When HgThMoSe6 (P1) is calculated with r2SCAN+rVV10, the energy above the lowest-energy combination of other phases is 66 meV atom⁻¹ and the cohesive energy per atom is 4.20 eV atom⁻¹. When Li₆Ni₃Fe₅CrO₁₅ (No. 2) is calculated with r2SCAN+U, the energy above the lowest-energy combination of other phases is 18 meV atom⁻¹. When Au₃BO₄ (No. 5) is calculated with r²SCAN (remark: with spin-orbit coupling), the energy above the lowest-energy combination of other phases is 112 meV atom⁻¹. When Cu₂MnSnO₄ (No. 12) is calculated with r2SCAN+U, the energy above the lowest-energy combination of other phases is 50 meV atom⁻¹. We ran r²SCAN on Co₃Ni₃C (No. 164) and found that its energy above the lowest-energy combination of other phases is 119 meV atom⁻¹ and its density of states at the Fermi energy is 0.73 per eV per atom. When Ba₂Sr₂BeO₅ (No. 12) is calculated with r²SCAN, the energy above the lowest-energy combination of other phases is 88 meV atom⁻¹ and the cohesive energy per atom is 5.39 eV atom⁻¹. When Y₄MnN₅ (No. 12) is calculated with r²SCAN, the energy above the lowest-energy combination of other phases is 4 meV atom⁻¹. When Ti2RhCu2Ge2Si2 (P212121) is calculated with r²SCAN, the energy above the lowest-energy combination of other phases is 164 meV atom⁻¹, the cohesive energy per atom is 4.79 eV atom⁻¹ and the density of states at the Fermi energy is 0.46 per eV per atom. We ran r2SCAN+U on Fe12V5O26(PO4) (C2) and found that its energy above the lowest-energy combination of other phases is 47 meV atom⁻¹. We ran r²SCAN on VPdAu (No. 59) and found that its energy above the lowest-energy combination of other phases is 25 meV atom⁻¹ and its density of states at the Fermi energy is 0.37 per eV per atom. When AlF₃ (aluminium fluoride) (No. 182) is calculated with r²SCAN, the energy above the lowest-energy combination of other phases is 51 meV atom⁻¹. We ran r²SCAN on Tl₂MoO₆ (No. 13) and found that its energy above the lowest-energy combination of other phases is -4 meV atom⁻¹. We ran r²SCAN on CaAgCuCl4 (P21/c) and found that its energy above the lowest-energy combination of other phases is 20 meV atom⁻¹ and its cohesive energy per atom is 3.52 eV atom⁻¹. We ran r²SCAN on Mo4RhB4 (C2/m) and found that its energy above the lowest-energy combination of other phases is 27 meV atom⁻¹. We ran r²SCAN on KAu (Fm-3m) (remark: with spin-orbit coupling) and found that its energy above the lowest-energy combination of other phases is 119 meV atom⁻¹. When LiCo₅Mn₆Si₁₂N₂₄ (No. 1) is calculated with r²SCAN, the energy above the lowest-energy combination of other phases is 42 meV atom⁻¹ and the density of states at the Fermi energy is 0.25 per eV per atom. When Co₃NiCu₆ (No. 160) is calculated with r²SCAN, the energy above the lowest-energy combination of other phases is 34 meV atom⁻¹, the cohesive energy per atom is 4.19 eV atom⁻¹ and the density of states at the Fermi energy is 0.58 per eV per atom. When Al₂Sn₃N₄ (No. 156) is calculated with r2SCAN+rVV10, the energy above the lowest-energy combination of other phases is 58 meV atom⁻¹. When SrCaMoTe4 (P2/m) is calculated with r2SCAN+rVV10, the energy above the lowest-energy combination of other phases is 58 meV atom⁻¹ and the cohesive energy per atom is 4.09 eV atom⁻¹. We ran r2SCAN+rVV10 on Ba₂Sr₂BiSbTe (No. 19) and found that its energy above the lowest-energy combination of other phases is 11 meV atom⁻¹. When Zr₂AlSb₂ (No. 1) is calculated with r2SCAN+rVV10, the energy above the lowest-energy combination of other phases is 51 meV atom⁻¹, the cohesive energy per atom is 4.93 eV atom⁻¹ and the density of states at the Fermi energy is 0.38 per eV per atom. We ran r²SCAN on Cr2InC (P63/mmc) and found that its energy above the lowest-energy combination of other phases is -11 meV atom⁻¹. When PbY₂ZrO₆ (No. 146) is calculated with r²SCAN (remark: with spin-orbit coupling), the energy above the lowest-energy combination of other phases is 84 meV atom⁻¹. We ran r2SCAN+rVV10 on Ag₂Zn₃SiAs₄ (No. 88) and found that its energy above the lowest-energy combination of other phases is 198 meV atom⁻¹.